{"formula": "MgAgAlSe3", "sg": "Cm", "case": "Cm order with 57% unlike pairs", "xc": "r2SCAN+rVV10", "remark": "doubtful: it includes the strain energy of another functional's geometry", "formation energy [eV atom⁻¹]": -0.87}
{"formula": "ruthenocene (C10H10Ru)", "case": "[100]–[001] shear strain: +3%", "xc": "HSE06+D3", "average nearest-neighbor distance [Å]": 1.131, "shortest Ru–X distance (X in the first shell) [Å]": 2.168, "maximum distance from Ru to its first-shell neighbors [Å]": 2.180}